formula & space group & case & theory & result \\
\hline
GeSi17C18 & Cm & (010) surface & band alignment (HSE06, as a correction to r2SCAN+rVV10) & margin for making hydrogen at pH 7 by HSE06 0.90 eV; margin for making oxygen at pH 7 by HSE06 1.08 eV; limiting margin for splitting neutral water by HSE06 at the most stable face 0.90 eV \\
MgZnBeTe$_3$ & P6$_1$ & - & r2SCAN+rVV10 & density 4.82 g/cm³; energy above competing phases 35 meV/atom; cohesive energy 3.12 eV/atom \\